DFT results

At the r²SCAN+rVV10 level, AgZnBSe3 in Cc shows a calculated density of 5.96 g/cm³, an energy above the convex hull of competing phases of 41 meV/atom and an E_coh per atom of 3.56 eV per atom.

According to r²SCAN, the titanium molybdenum nitride Ti3MoN5 in P-6m2 has a calculated density of 5.43 g/cm³, an E_coh per atom of 6.05 eV per atom and a N(EF) of 0.35 per eV per atom.

According to r²SCAN+rVV10, Cu3Nb2N3S in Amm2 has a calculated density of 7.31 g/cm³, an energy above the convex hull of competing phases of 239 meV/atom, an E_coh per atom of 5.33 eV per atom and a N(EF) of 0.32 per eV per atom.

According to r²SCAN, Sc4Mn in C2/m has a theoretical band-gap energy of 0.00 eV.

At the r²SCAN level, the titanium gallium oxide Ti3GaO in Cmcm shows a bulk modulus B of 166 GPa.

At the r²SCAN level, the cobalt gallium germanide Co3Ga2Ge in Cmmm shows a spin-spiral energy gain over the lowest collinear state of 0.0 meV per magnetic atom, a relative reduction in the energy cost of a spin twist due to competing magnetic couplings of 35 %, a departure from collinearity between the closest mutually rotated neighbouring moments in the spiral of 0.00 deg and a turn angle per unit length of the magnetic spiral of 0 ° per nm.

According to r²SCAN, Y3Mg2NbN6 in C2/m has a calculated density of 5.42 g/cm³, an energy above the convex hull of competing phases of 107 meV/atom and an E_coh per atom of 5.74 eV per atom.

At the r²SCAN level, zinc titanium nitride (ZnTiN2) in P-4m2 (ISPIN = 1) shows an E_f of -1.04 eV per atom.

According to r²SCAN+rVV10, Zn2OTe in P-4m2 has a total magnetic moment per atom of 0.00 μ_B/atom.

According to r²SCAN, Fe5B2P in I4/mcm has a bulk modulus B of 205 GPa.

According to r²SCAN, ScW in P4/nmm (remark: the magnetic order is undecided) has a total magnetic moment per atom of 0.28 μ_B/atom.

According to HSE, Sb5O7F9 in P1 has a volume per atom of 15.9 Å³/atom.